* GaAlO₃ (gallium aluminum oxide) in R32, #155: MACE-MPA-0 (machine-learned potential) incompressibility 223 GPa
* SrHfRu4Si4 in C2/m: PET-MAD-S 1.6 (machine-learned potential) incompressibility 151 GPa
* Ag2TaNbO6 in R3: PBEsol incompressibility 172 GPa
* Pd₃Au₂Ag intermetallic in Amm2, #38: EAM (force field) incompressibility 167 GPa
* Au5CuSn6 in P-3m1: PBE incompressibility 75 GPa
* zinc-blende SiGe in F4̄3m, #216: PBEsol incompressibility 81 GPa
* TiSiN2O in P21: MACE-MPA-0 (machine-learned potential) incompressibility 68 GPa
* PdPtSi (palladium platinum silicide) in Pm, #6: PET-OMat-S (machine-learned potential) incompressibility 186 GPa
* Ba₄F₄BrClI₂ in I4mm, #107: PBEsol incompressibility 30 GPa
* Si₅GeN₈ in I4̄, #82: PET-OMat-S+D3(BJ) (machine-learned potential) incompressibility 246 GPa
* TaVH in Cm: MACE-MPA-0 (machine-learned potential) incompressibility 186 GPa
* BaPbSn₂O₆ (barium lead tin oxide) in Fm3̄m, #225: PBEsol incompressibility 157 GPa